Computed values

* amorphous ternary oxide containing indium and zinc in a mole ratio of 1 to 2, In atom (with a share of the trapped electrons; neighbours O at 2.11, 2.17, 2.20 and 2.20 Å; nearest metal Zn at 3.02 Å; 2.08 Å from the defect) at an O vacancy (charge 0; the missing O was bonded to 2 In and 2 Zn; nearest metals Zn at 1.7 Å, In at 2.1 Å, In at 2.1 Å, Zn at 2.7 Å and Zn at 3.3 Å): HSE06 ΔSCF on r2SCAN geometries (remark: not checked against measurements; a learned potential made the glass; it may ionize in a larger cell) In 3d core-level binding energy shift relative to the In average in the defect-free film -0.35 eV
* amorphous HfO2 on amorphous InGa3Zn2O8, In atom (bonded to 4 O at 2.06 to 2.49 Å and 1 N at 2.17 Å; bonded to the added N; 6.0 Å into the amorphous InGa3Zn2O8 from the other interface) at an O vacancy with added N (charge 0; spin moment 1 μB; 6.4 Å into the amorphous InGa3Zn2O8 from the interface) in a stack: r2SCAN ΔSCF on HSE06 geometries (remark: atoms' shifts narrowly missed their lab check; one small model of the interface; the mean of any spin-split line) EB − ⟨EB⟩ for In 3d (average taken inside the amorphous InGa3Zn2O8 without the defect) 0.00 eV
* amorphous ternary oxide containing indium and zinc in a mole ratio of 1 to 3, In atom (neighbours O at 2.08, 2.15, 2.24 and 2.31 Å; H at 1.76 Å; nearest metal Zn at 2.95 Å; 1.76 Å from the defect) at interstitial H (charge -1; as H on metal; nearest metals In at 1.8 Å, Zn at 2.5 Å, Zn at 2.6 Å, Zn at 2.7 Å and Zn at 3.2 Å): LAK ΔSCF on r2SCAN geometries (remark: not checked against measurements; a learned potential made the glass; usually not the lowest form at this charge; without the cell's charged background, about 0.2 eV higher per unit of positive charge) In 3d core-level binding energy shift relative to the In average in the defect-free film -0.31 eV
* amorphous ternary oxide containing indium and gallium in a mole ratio of 2 to 1, In atom (with a share of the trapped electrons; neighbours O at 2.20, 2.20, 2.26, 2.27 and 2.42 Å; nearest metal In at 2.84 Å; 3.72 Å from the defect) at interstitial H (charge -1; as a hydroxyl; nearest metals In at 2.5 Å, In at 2.6 Å, In at 2.7 Å, Ga at 2.8 Å and Ga at 3.1 Å): LAK ΔSCF on r2SCAN geometries (remark: not checked against measurements; a learned potential made the glass; metals trap two of the electrons, and in HSE06 such forms are almost never as stable as charge +1; includes a lasting rearrangement of the glass; without the cell's charged background, about 0.2 eV higher per unit of positive charge) In 3d core-level binding energy shift relative to the In average in the defect-free film -0.18 eV
* amorphous In-Ga-Zn-O (In:Ga:Zn = 1:1:2), In atom (with a share of the trapped electrons; neighbours O at 2.11, 2.12, 2.25 and 2.44 Å; nearest metal Ga at 2.67 Å; 4.56 Å from the defect) at interstitial H (charge -1; as a hydroxyl; nearest metals Zn at 2.5 Å, Zn at 2.6 Å, Zn at 2.6 Å, Zn at 2.6 Å and In at 2.7 Å): LAK ΔSCF on r2SCAN geometries (remark: not checked against measurements; a learned potential made the glass; it may ionize in a larger cell; metals trap two of the electrons, and in HSE06 such forms are almost never as stable as charge +1; includes a lasting rearrangement of the glass; without the cell's charged background, about 0.2 eV higher per unit of positive charge) In 3d core-level binding energy shift relative to the In average in the defect-free film -0.31 eV
* amorphous In-Ga-Zn-O (In:Ga:Zn = 2:3:1), In atom (neighbours O at 2.08, 2.10 and 2.11 Å; H at 1.77 and 2.19 Å; nearest metal Ga at 3.19 Å; 1.77 Å from the defect) at an O vacancy holding two H (charge 0; as two H on metals; the missing O was bonded to 1 In and 2 Ga; nearest metals In at 1.9 Å, Ga at 2.0 Å, Ga at 2.5 Å, Ga at 3.2 Å and Ga at 3.6 Å): LAK ΔSCF on r2SCAN geometries (remark: not checked against measurements; a learned potential made the glass; includes a lasting rearrangement of the glass) In 3d core-level binding energy shift relative to the In average in the defect-free film 0.04 eV
* amorphous ternary oxide containing indium and gallium in a mole ratio of 1 to 5, In atom (with a share of the trapped electrons; neighbours O at 2.10, 2.14 and 2.34 Å; H at 2.43 Å; nearest metal Ga at 2.48 Å; 1.84 Å from the defect) at an O vacancy holding one H (charge -1; as H on metal; the missing O was bonded to 1 In and 2 Ga; nearest metals In at 1.8 Å, Ga at 2.0 Å, Ga at 2.2 Å, Ga at 3.3 Å and Ga at 3.5 Å): r2SCAN ΔSCF (remark: not checked against measurements; a learned potential made the glass; metals trap two of the electrons, and in HSE06 such forms are almost never as stable as charge +1; without the cell's charged background, about 0.2 eV higher per unit of positive charge) In 3d core-level binding energy shift relative to the In average in the defect-free film 0.02 eV
* amorphous In-Ga-Zn-O (In:Ga:Zn = 1:3:2), In atom (neighbours O at 2.03, 2.15, 2.24, 2.35 and 2.53 Å; H at 1.88 Å; nearest metal Zn at 3.10 Å; 1.86 Å from the defect) at an O vacancy holding one H (charge +1; as H on metal; the missing O was bonded to 2 In and 1 Ga; nearest metals In at 1.9 Å, In at 2.1 Å, Ga at 2.8 Å, Zn at 3.3 Å and Ga at 3.4 Å): r2SCAN ΔSCF (remark: not checked against measurements; a learned potential made the glass; without the cell's charged background, about 0.2 eV higher per unit of positive charge) In 3d core-level binding energy shift relative to the In average in the defect-free film 0.30 eV
* all-amorphous Al2O3-on-InGaZnO4 stack, In atom (bonded to 5 O at 2.04 to 2.32 Å; 3.2 Å from the defect's centre; 0.9 Å into the amorphous InGaZnO4 from the interface) at an O vacancy with added N (charge +4; spin moment 1 μB; 3.4 Å into the amorphous InGaZnO4 from the interface) in a stack: PBEsol ΔSCF on HSE06 geometries (remark: atoms' shifts narrowly missed their lab check; one small model of the interface; the mean of any spin-split line; includes a wider rearrangement of the stack; an unsure alignment; atoms move off their sites; the defect has rebonded away from its first site) EB − ⟨EB⟩ for In 3d (average taken inside the amorphous InGaZnO4 without the defect) 1.07 eV
* amorphous In-Zn oxide (In:Zn = 5:1), In atom (neighbours O at 2.06, 2.06 and 2.17 Å; H at 1.85 and 1.94 Å; nearest metal In at 3.25 Å; 1.75 Å from the defect) at an O vacancy holding two H (charge 0; as two H on metals; the missing O was bonded to 3 In; nearest metals In at 1.8 Å, In at 2.3 Å, In at 2.4 Å, In at 3.1 Å and In at 3.3 Å): HSE06 ΔSCF on r2SCAN geometries (remark: not checked against measurements; a learned potential made the glass) In 3d core-level binding energy shift relative to the In average in the defect-free film 0.11 eV
* amorphous ternary oxide containing indium and gallium in a mole ratio of 1 to 1, In atom (with a share of the trapped electrons; neighbours O at 2.10, 2.18, 2.29, 2.35 and 2.39 Å; nearest metal In at 2.79 Å; 2.73 Å from the defect) at interstitial H (charge -1; as a hydroxyl; nearest metals Ga at 2.3 Å, Ga at 2.6 Å, In at 2.6 Å, Ga at 2.7 Å and In at 2.7 Å): LAK ΔSCF on r2SCAN geometries (remark: not checked against measurements; a learned potential made the glass; metals trap two of the electrons, and in HSE06 such forms are almost never as stable as charge +1; includes a lasting rearrangement of the glass; without the cell's charged background, about 0.2 eV higher per unit of positive charge) In 3d core-level binding energy shift relative to the In average in the defect-free film -0.30 eV
* amorphous In-Ga-Zn-O (In:Ga:Zn = 1:1:4), In atom (neighbours O at 2.08, 2.08, 2.10, 2.22 and 2.38 Å; nearest metal Zn at 3.00 Å; 2.56 Å from the defect) at an O vacancy (charge +2; the missing O was bonded to 1 In, 1 Ga and 2 Zn; nearest metals Zn at 2.1 Å, Zn at 2.3 Å, Ga at 2.3 Å, In at 2.6 Å and Ga at 2.9 Å): HSE06 ΔSCF on r2SCAN geometries (remark: not checked against measurements; a learned potential made the glass; without the cell's charged background, about 0.2 eV higher per unit of positive charge) In 3d core-level binding energy shift relative to the In average in the defect-free film 0.66 eV